With r²SCAN+rVV10, we obtain for Ce-for-Zr substitution at the (010)-plane 180° ferroelectric domain wall in o-phase (Pca2_1) ZrO2 (with the tetragonal pattern reversed and the polar layers in register, which is locally Pbca, charge 0, defect at (0, 0, 0) of the non-polar parent's cell, one defect per 54 Å² of wall, wall moving with oxygen crossing the cation plane) (remark: not checked against measurements) an activation energy for the domain wall to step through the defect (easier direction) of 0.712 eV, an energy barrier for the domain wall to step through the defect in the harder direction of 0.758 eV, a maximum cumulative energy rise as the domain wall passes the defect, easier direction of 0.740 eV, a largest overall uphill energy for the domain wall to get past the defect, harder of the two directions of 0.758 eV and an energy barrier for moving the defect-free domain wall over the same wall area of 0.656 eV.
Calculations on Zr in place of Hf at the 180° domain wall on (010) in polar orthorhombic (Pca21) HfO2 (with the tetragonal pattern kept and the polar layers in register, at -2% biaxial strain across the polar axis, charge 0, defect at (0, 0, 0) of the non-polar parent's cell, one defect per 52 Å² of wall, wall moving with oxygen staying in its cation tetrahedron) with HSE06 on r²SCAN+rVV10 geometries (remark: not checked against measurements) yield an activation energy for the domain wall to step through the defect (easier direction) of 0.100 eV, an energy barrier for the domain wall to step through the defect in the harder direction of 0.125 eV, a maximum cumulative energy rise as the domain wall passes the defect, easier direction of 0.162 eV, a largest overall uphill energy for the domain wall to get past the defect, harder of the two directions of 0.163 eV and an energy barrier for moving the defect-free domain wall over the same wall area of 0.136 eV.
With LDA on r²SCAN+rVV10 geometries, we obtain for Mg in place of Hf at the 180° domain wall on (100) in polar orthorhombic (Pca21) HfO2 (with the tetragonal pattern reversed and the polar layers in register, charge -2, defect at (0, 0, 0) of the non-polar parent's cell, one defect per 51 Å² of wall, wall moving with oxygen crossing the cation plane) (remark: not checked against measurements; uncorrected for its images' field, which can attract the wall) an activation energy for the domain wall to step through the defect (easier direction) of 0.028 eV, an energy barrier for the domain wall to step through the defect in the harder direction of 0.534 eV, a maximum cumulative energy rise as the domain wall passes the defect, easier direction of 0.474 eV and a largest overall uphill energy for the domain wall to get past the defect, harder of the two directions of 0.534 eV.
With PBEsol on r²SCAN+rVV10 geometries, we obtain for Sc in place of Ti at the 180° domain wall on (100) in tetragonal BaTiO3 (with a and b clamped to SrTiO3, charge -1, defect at (0.5, 0.5, 0.5) of the non-polar parent's cell, one defect per 65 Å² of wall, wall moving held flat) (remark: not checked against measurements; uncorrected for its images' field, which can attract the wall) an activation energy for the domain wall to step through the defect (easier direction) of 0.165 eV, an energy barrier for the domain wall to step through the defect in the harder direction of 0.165 eV, a maximum cumulative energy rise as the domain wall passes the defect, easier direction of 0.365 eV and a largest overall uphill energy for the domain wall to get past the defect, harder of the two directions of 0.366 eV.